Al1 Pt2 Sb1 Zr2 [#122]
functional: PET-OMat-S (machine-learned potential)
average volume per atom: 21.0 Å³/atom

Al3As2Sb [P3m1]
functional: LDA
enthalpy of formation: -0.33 eV atom⁻¹

Co2 La2 Si1 Sn1 [#99]
functional: MACE-MPA-0 (machine-learned potential)
average volume per atom: 21.8 Å³/atom

Cd5 S3 Te2 [#119]
functional: LAK
remark: doubtful: it includes the strain energy of another functional's geometry
enthalpy of formation: -0.77 eV atom⁻¹

Ba1 N2 Nb2 O4 Pb1 [#107]
functional: MACE-MPA-0 (machine-learned potential)
remark: doubtful: it relaxed to a cell whose proportions differ from the given one's by over 8%
enthalpy of formation: -1.89 eV atom⁻¹

Ga1 In1 Zr2 [#123]
functional: PBEsol
bulk modulus: 110 GPa

Mg1 Sc1 Zn2 [#225]
functional: r2SCAN
DOS near E_F (about ±0.2 eV): 0.333 states/eV per atom
avg. Fermi velocity v_F: 7.674 10⁵ m/s
direction-averaged Drude plasma frequency: 5.679 eV
mean ρ_0 × λ over crystal directions: 12.52 10⁻¹⁶ Ω m²

gamma-cuprous iodide
functional: HSE06
calculated band gap: 2.67 eV
measured: band gap = 3.1 eV (approximate value)